1. the product complex of the gas-phase ligand exchange TaH3(CH3O)2 + SiH4 → TaH4(CH3O) + SiH3OCH3, singlet: PBE0-D3(BJ)//ωB97X-D3(BJ) (remark: not checked against measurements) enthalpy at 298 K relative to the separated reactants 37.1 kJ/mol
2. intermediate of the gas-phase ligand exchange Nb((CH3)3CN)(N(CH3)2)3 + Al(CH3)2Cl → Nb((CH3)3CN)(N(CH3)2)2Cl + Al(N(CH3)2)(CH3)2, spin singlet, original and newly formed bonds coexisting: ωB97M-V//ωB97X-D3(BJ) (remark: not checked against measurements) enthalpy at 298 K relative to the separated reactants -154.1 kJ/mol
3. the reactant complex of the gas-phase abstraction MoBr4 + SiCl3 → MoBr3 + SiBrCl3, quartet: PW6B95-D3(BJ)//ωB97X-D3(BJ) (remark: not checked against measurements) enthalpy at 298 K relative to the separated reactants -61.4 kJ/mol
4. prereaction complex for gas-phase formation of Ga(OOH)F<sub>2</sub> and HF from GaF<sub>3</sub> and H<sub>2</sub>O<sub>2</sub> by protonolysis, in the singlet electronic state: PBE0-D3(BJ)//ωB97X-D3(BJ) (remark: not checked against measurements) enthalpy at 298 K relative to the separated reactants -98.2 kJ/mol
5. product complex of the gas-phase ligand exchange Nb((CH3)3CN)(N(CH3)2)3 + BCl3 → Nb((CH3)3CN)(N(CH3)2)2Cl + BCl2N(CH3)2, in the singlet electronic state: ωB97M-V//ωB97X-D3(BJ) (remark: not checked against measurements) enthalpy at 298 K relative to the separated reactants -284.2 kJ/mol
6. prereaction complex for gas-phase formation of TaCl<sub>3</sub>F<sub>2</sub> and HCl from TaCl<sub>4</sub>F and HF by protonolysis, in the singlet electronic state: r2SCAN-D4//ωB97X-D3(BJ) (remark: not checked against measurements) enthalpy at 298 K relative to the separated reactants -32.2 kJ/mol
7. the reactant complex of the gas-phase protolysis Ir(Me-amd)(CO)2 + HCl → IrCl(CO)2 + HMe-amd, singlet; HMe-amd: N,N'-dimethylacetamidine, Me-amd: N,N'-dimethylacetamidinate: PW6B95-D3(BJ)//ωB97X-D3(BJ) (remark: not checked against measurements) enthalpy at 298 K relative to the separated reactants -30.1 kJ/mol
8. WBr₄I···AlBrI₂ product complex formed by gas-phase ligand exchange between WBr₅ and AlI₃, spin-1/2 state: r2SCAN-D4//ωB97X-D3(BJ) (remark: not checked against measurements; strong spin-orbit coupling is left out) enthalpy at 298 K relative to the separated reactants -92.1 kJ/mol
9. an intermediate of the gas-phase ligand exchange Zr(C2H5)Cl3 + Zn(C2H5)2 → Zr(C2H5)2Cl2 + Zn(C2H5)Cl, singlet, with both the old and the new bonds, off the path: PBE0-D3(BJ)//ωB97X-D3(BJ) (remark: not checked against measurements) enthalpy at 298 K relative to the separated reactants -46.3 kJ/mol
10. an intermediate of the gas-phase ligand exchange ReF6 + AlI3 → ReF5I + AlFI2, doublet, with both the old and the new bonds: ωB97M-V//ωB97X-D3(BJ) (remark: not checked against measurements; strong spin-orbit coupling is left out) enthalpy at 298 K relative to the separated reactants -22.8 kJ/mol
11. precursor complex in the gas-phase ligand metathesis of MoF<sub>5</sub> with SiH(CH<sub>3</sub>)<sub>3</sub> giving MoHF<sub>4</sub> and SiF(CH<sub>3</sub>)<sub>3</sub>, doublet state: ωB97M-V//ωB97X-D3(BJ) (remark: not checked against measurements) enthalpy at 298 K relative to the separated reactants -50.3 kJ/mol
12. product complex of the gas-phase protolysis NiCp(NO) + HCOOH → Ni(HCOO)(NO) + CpH, in the singlet electronic state: ωB97M-V//ωB97X-D3(BJ) (remark: not checked against measurements; spin-contaminated) enthalpy at 298 K relative to the separated reactants 1.5 kJ/mol
13. intermediate minimum on the potential energy surface for the gas-phase ligand exchange AlF<sub>3</sub> + BBr<sub>3</sub> → AlBrF<sub>2</sub> + BBr<sub>2</sub>F, spin singlet, original and newly formed bonds coexisting: PW6B95-D3(BJ)//ωB97X-D3(BJ) (remark: not checked against measurements) enthalpy at 298 K relative to the separated reactants -71.1 kJ/mol
14. reactant complex of the gas-phase ligand exchange TiCpCl3 + AlH3 → TiHCl3 + AlH2Cp, in the singlet electronic state: ωB97M-V//ωB97X-D3(BJ) (remark: not checked against measurements) enthalpy at 298 K relative to the separated reactants -89.1 kJ/mol
15. post-reaction complex of the ligand exchange MoH<sub>2</sub>Cl<sub>3</sub> + AlH<sub>3</sub> → MoH<sub>3</sub>Cl<sub>2</sub> + AlH<sub>2</sub>Cl in the gas phase, doublet state: r2SCAN-D4//ωB97X-D3(BJ) (ωB97X-V for some structures) (remark: not checked against measurements) enthalpy at 298 K relative to the separated reactants -197.0 kJ/mol
16. the reactant complex of the gas-phase protolysis Nb(CH3O)2Cl3 + CH3OH → Nb(CH3O)3Cl2 + HCl, singlet: ωB97M-V//ωB97X-D3(BJ) (remark: not checked against measurements) enthalpy at 298 K relative to the separated reactants -83.0 kJ/mol
17. product complex of the gas-phase ligand exchange Co(Me-amd)2 + AlCl3 → Co(Me-amd)Cl + Al(Me-amd)Cl2, quartet; Me-amd: N,N'-dimethylacetamidinate: PW6B95-D3(BJ)//ωB97X-D3(BJ) (remark: not checked against measurements) enthalpy at 298 K relative to the separated reactants -274.9 kJ/mol
18. post-reaction complex of the ligand exchange InHF<sub>2</sub> + AlH<sub>3</sub> → InH<sub>2</sub>F + AlH<sub>2</sub>F in the gas phase, in the singlet electronic state: PBE0-D3(BJ)//ωB97X-D3(BJ) (remark: not checked against measurements) enthalpy at 298 K relative to the separated reactants -338.0 kJ/mol
19. product complex of the gas-phase protolysis Rh(Me-amd)(CO)2 + PH3 → Rh(PH2)(CO)2 + HMe-amd, singlet; HMe-amd: N,N'-dimethylacetamidine, Me-amd: N,N'-dimethylacetamidinate: PW6B95-D3(BJ)//ωB97X-D3(BJ) (remark: not checked against measurements) enthalpy at 298 K relative to the separated reactants -72.3 kJ/mol
20. precursor complex in the gas-phase ligand metathesis of WO(CH<sub>3</sub>)<sub>3</sub>Cl with Al(CH<sub>3</sub>)<sub>3</sub> giving WO(CH<sub>3</sub>)<sub>4</sub> and Al(CH<sub>3</sub>)<sub>2</sub>Cl, in the singlet electronic state: ωB97M-V//ωB97X-D3(BJ) (remark: not checked against measurements) enthalpy at 298 K relative to the separated reactants -55.6 kJ/mol
21. reactant complex of the gas-phase abstraction Co(Me-amd)2 + OH → Co(CH3NC(CH2)NCH3)(Me-amd) + H2O, quintet; Me-amd: N,N'-dimethylacetamidinate: PW6B95-D3(BJ)//ωB97X-D3(BJ) (remark: not checked against measurements) enthalpy at 298 K relative to the separated reactants -165.2 kJ/mol
22. reactant complex of the gas-phase ligand exchange WH2Cp2 + BCl3 → WHCp2Cl + BHCl2, in the singlet electronic state: ωB97M-V//ωB97X-D3(BJ) (remark: not checked against measurements) enthalpy at 298 K relative to the separated reactants -41.6 kJ/mol
23. entrance-channel complex for gas-phase formation of Sn(SiCl<sub>3</sub>)Cl from SnCl<sub>2</sub> and SiCl<sub>2</sub> by insertion, in the singlet electronic state: ωB97M-V//ωB97X-D3(BJ) (remark: not checked against measurements) enthalpy at 298 K relative to the separated reactants -70.5 kJ/mol
24. precursor complex in the gas-phase ligand metathesis of TiH<sub>3</sub>Br with SiH<sub>4</sub> giving TiH<sub>4</sub> and SiH<sub>3</sub>Br, in the singlet electronic state: PBE0-D3(BJ)//ωB97X-D3(BJ) (remark: not checked against measurements) enthalpy at 298 K relative to the separated reactants -49.0 kJ/mol
25. prereaction complex for gas-phase formation of Re(CH<sub>3</sub>O)Cl<sub>4</sub> and HCl from ReCl<sub>5</sub> and CH<sub>3</sub>OH by protonolysis, multiplicity = 3: PW6B95-D3(BJ)//ωB97X-D3(BJ) (ωB97X-V for some structures) (remark: not checked against measurements; strong spin-orbit coupling is left out) enthalpy at 298 K relative to the separated reactants -66.5 kJ/mol
26. product complex of the gas-phase ligand exchange Co(tmeda)Cl2 + SiH(CH3)3 → CoH(tmeda)Cl + SiCl(CH3)3, quartet; tmeda: tetramethylethylenediamine: PW6B95-D3(BJ)//ωB97X-D3(BJ) (remark: not checked against measurements) enthalpy at 298 K relative to the separated reactants 44.4 kJ/mol
27. an intermediate of the gas-phase ligand exchange TaCp(CO)4 + AlH3 → TaH(CO)4 + AlH2Cp, singlet, with both the old and the new bonds: PBE0-D3(BJ)//ωB97X-D3(BJ) (remark: not checked against measurements) enthalpy at 298 K relative to the separated reactants 24.7 kJ/mol
28. reactant complex of the gas-phase reaction MoCp2 + Si(NH2)(OSiH3)3 → MoH(NHSi(OSiH3)3)Cp2, triplet; second reactant: a molecular model of an amino group on oxide; surface modeled: silicon oxynitride: PW6B95-D3(BJ)//ωB97X-D3(BJ) (remark: not checked against measurements) enthalpy at 298 K relative to the separated reactants -34.5 kJ/mol
29. prereaction complex for gas-phase formation of Sc(NH<sub>2</sub>)<sub>2</sub>Br and HBr from Sc(NH<sub>2</sub>)Br<sub>2</sub> and NH<sub>3</sub> by protonolysis, in the singlet electronic state: PBE0-D3(BJ)//ωB97X-D3(BJ) (remark: not checked against measurements) enthalpy at 298 K relative to the separated reactants -135.9 kJ/mol
30. intermediate in the oxidative addition reaction RhCl(PF₃) + SiHCl₃ → RhH(SiCl₃)Cl(PF₃) in the gas phase, triplet electronic state, with both the bonds the reaction breaks and those it forms: ωB97M-V//ωB97X-D3(BJ) (remark: not checked against measurements) enthalpy at 298 K relative to the separated reactants -41.2 kJ/mol
31. pre-reactive complex for the oxidative addition reaction Ru(CH<sub>2</sub>CHCHCH<sub>2</sub>)(CO)<sub>2</sub> + HBr → RuH(CH<sub>2</sub>CHCHCH<sub>2</sub>)Br(CO)<sub>2</sub> in the gas phase, in the singlet electronic state: ωB97M-V//ωB97X-D3(BJ) (remark: not checked against measurements) enthalpy at 298 K relative to the separated reactants -50.2 kJ/mol
32. product complex of the gas-phase silylation Cu(iPr-amd) + SiH2Cl2 → Cu(SiHCl2) + HiPr-amd, singlet; HiPr-amd: N,N'-diisopropylacetamidine, iPr-amd: N,N'-diisopropylacetamidinate: PW6B95-D3(BJ)//ωB97X-D3(BJ) (remark: not checked against measurements) enthalpy at 298 K relative to the separated reactants -190.6 kJ/mol